β-Si3N4(0001) surface with 6.0 NH2 groups and 6.0 NH groups per nm², etch step (*N)2(*NH)Si(OCH3) + HF(g) + H2O(g) → (*N)2(*NH)SiF + CH3OH(g) + H2O(g) (HF replacing OCH3, with H2O as the proton's relay), 1.50 nm² cell
functional: HSE06-D3(BJ)//r2SCAN+rVV10 with a ωB97M-V cluster correction
remark: r2SCAN+rVV10 missed its lab check on barriers; a lower path may exist
transition-state energy (relative to the separated reactants): 0.52 eV

amorphous In-Zn-O with In:Zn = 1:2, In atom (with a share of the trapped electrons; neighbours O at 2.10, 2.15 and 2.34 Å; nearest metal In at 2.91 Å; 3.73 Å from the defect) at interstitial H (charge -1; as a hydroxyl; nearest metals Zn at 2.4 Å, In at 2.5 Å, Zn at 2.6 Å, In at 2.7 Å and Zn at 2.7 Å)
functional: HSE06 on r2SCAN geometries
remark: such values missed their lab check, which had only other elements; a learned potential made the glass; it may ionize in a larger cell; metals trap two of the electrons, and in HSE06 such forms are almost never as stable as charge +1
quadrupole coupling C_Q of ¹¹⁵In: 329 MHz
field-gradient asymmetry η: 0.53

IrSi [Pnma], Ti migration by the interstitial mechanism, axes b < a < c
functional: optB86b-vdW on r2SCAN geometries
remark: not checked against measurements
migration barrier (along [010]): 1.18 eV
migration barrier (within the (100) plane): 1.18 eV
migration barrier (in all three dimensions): 1.66 eV
solution energy at the highest saddle (against bulk Ti): 2.12 eV
energy of the true interstitial above the lowest form, where it takes a host atom's site: 0.32 eV
migration barrier as a true interstitial, never resting on a host atom's site: 0.86 eV

α-cristobalite SiO2(101) with 4.9 OCH3 per nm², etch step (*O)3Si(OCH3) + HF(g) + NH3(g) → (*O)3SiF + CH3OH(g) + NH3(g) (HF replacing OCH3, with NH3 as the proton's relay), 1.63 nm² cell
functional: r2SCAN+rVV10
remark: the saddle covers only part of the step
zero-point correction to the activation barrier (from the adsorbed state): -0.01 eV
zero-point correction to the transition-state energy (relative to the separated reactants): 0.16 eV

clean Al(111), band of the antisymmetric Mo-Cl stretch of Cl bonded to Al and Mo (mixed with the antisymmetric Al-Mo stretch of Mo bonded to four Al and four Cl; Al-Cl stretch of Cl bonded to Al and Mo; one mode per cell) at the reacting site after the step MoCl5 → MoCl4* + Cl*, 1.1 nm² cell
functional: PBEsol
remark: such values missed their lab check in r2SCAN+rVV10; the product may have lower forms
harmonic wavenumber: 329 cm-1

a-InGaZnO (In:Ga:Zn = 1:2:1), Ga atom (bonded to 5 O at 1.89 to 2.06 Å), defect-free, quenched sample 8
functional: r2SCAN with semicore states
remark: such values missed their lab check; a learned potential made the glass
quadrupole coupling C_Q of ⁷¹Ga: 9.4 MHz

monoclinic HfO2 [P21/c], S on O's site next to W on Hf's site, in its lowest form at each charge
functional: r2SCAN
remark: its two charges lie on unlike sites or axes; not checked against measurements
transition level above valence band (+1/0): 2.54 eV
pressure coefficient of the transition level's height above the valence band (+1/0): -55 meV/GPa
pressure coefficient of the transition level's depth below the conduction band (+1/0): 60 meV/GPa

antipolar orthorhombic (Pbca) HfO2 with Sc on 6.25% of the cation sites and compensating vacancies on 1.56% of the O sites, clamped to the polar phase's (111) plane at -1% biaxial strain, in its own lowest orientation, one quasi-random Hf30Sc2O63 cell
functional: HSE06 on r2SCAN+rVV10 geometries
remark: not checked against measurements
calculated band gap (counting any defect levels): 5.16 eV

hydroxyl-terminated α-Al2O3(0001) (15.3 μ-OH/nm²), band of the O-H stretch of weakly hydrogen-bonded OH bonded to two Al (one mode per cell) at the reacting site before the step O-MoCl4* + H2O → O-MoCl3(OH)* + HCl (earlier: MoCl5 binds at O-H and loses Cl as HCl), 1.4 nm² cell
functional: PBEsol
remark: such values missed their lab check in r2SCAN+rVV10
harmonic wavenumber: 3567 cm-1

protolytic elimination of CH4 from TaH(CH3)2Cl2 + H2 to form TaH2(CH3)Cl2 in the gas phase
functional: CCSD(T)//ωB97X-D3(BJ)
remark: the same calculation in ωB97M-V missed its lab check on transition metals' reaction enthalpies
reaction enthalpy at 298 K: -6.6 kJ/mol

bare (110) face of In0.5Ga0.5As, surface Ga atom (bonded to 3 As, and to Cl of the adsorbate; 0.4 Å below the adsorbate-free surface's top heavy atom) beside reacted SiCl4 (split into Cl3Si (on As) and Cl (on Ga)), coverage 0.69 per nm²
functional: r2SCAN+rVV10
remark: the alloy is an ordered stand-in; other products may be lower
shortest bond length Ga-As: 2.43 Å
longest bond length Ga-As: 2.61 Å
bond length Ga-Cl (to the adsorbate): 2.19 Å

bare Ge(100) p(2×2) surface with tilted dimers, I atom (bonded to Hf, and to Ge of the surface; I-Hf 2.86 Å, I-surface Ge 2.92 Å; one of 2 alike) of intact adsorbed HfI4, coverage 0.78 per nm²
functional: PBEsol ΔSCF on r2SCAN+rVV10 geometries
remark: not checked against measurements
core-level I 3d5/2 binding-energy shift (relative to I bonded to Hf in gaseous HfI4): -1.62 eV

WSi2 (tungsten silicide) [I4/mmm, No. 139], vacancy-mediated Fe diffusion, on W's site, paired with a vacancy of W
functional: optB86b-vdW on r2SCAN geometries
remark: not checked against measurements; may not be converged with the cell's size
solute-vacancy binding energy (positive if they attract): 0.13 eV

InGaZnO4 (indium gallium zinc oxide) [P2/m, No. 10], Rh-on-Ga substitution, Ga and Zn ordered in rows, charge -1, spin 1/2, about Cs symmetry, nucleus: In with 6 O at 2.15 to 2.23 Å, 3.63 Å from the atom with the most spin, mean of 2 alike
functional: DD-PBE0 on HSE06 geometries
remark: the isotropic part lacks core polarization
isotropic ¹¹⁵In hyperfine coupling a: -4.72 MHz
axial ¹¹⁵In hyperfine coupling b (A∥ = a + 2b): 0.29 MHz

zb-Zn0.67Mg0.33O:Sr with Sr on 4.17% of cation sites, stress-free, one quasi-random Zn30Mg16Sr2O48 cell
functional: r2SCAN
remark: not checked against measurements
lattice constant a: 4.590 Å

4H-SiC [P63mc], interstitial Ta, 4H polytype, charge +3
functional: r2SCAN
distance from Ta to C (the nearest C): 1.92 Å
stretching force constant between Ta and C (the nearest C): 22.0 eV/Å²
distance from Ta to C (the 2nd to 3rd nearest C): 2.20 Å
stretching force constant between Ta and C (the 2nd to 3rd nearest C): 10.7 eV/Å²
distance from Ta to Si (the nearest Si): 2.27 Å
stretching force constant between Ta and Si (the nearest Si): 19.2 eV/Å²